ordered K1.5Na0.5Te (P-4m2) by DFT (PBE) → mean electron effective mass 0.28 electron masses
beta-Li3PO4 (Pmn21) by DFT (PBEsol) → mean electron effective mass 0.61 electron masses
CuLiCl2 (P3m1) by PBEsol+D3(BJ) → mean electron effective mass 0.33 electron masses
ScAlN2 (Cm) by DFT (LDA) (remark: doubtful: it relaxed to a cell whose proportions differ from the given one's by over 8%) → mean electron effective mass 0.59 electron masses
Al3PAs2 (I-4m2) by PBE+D3 (remark: doubtful) → mean electron effective mass 0.33 electron masses
β-GaAlO3 (C2/m) by DFT (PBE) → mean electron effective mass 0.31 electron masses
Hg2Sb2Se5S, freestanding sheet by DFT (PBEsol) → mean electron effective mass 0.16 electron masses
InSbSe3 (R3m) by PBE+D3(BJ) → mean electron effective mass 0.21 electron masses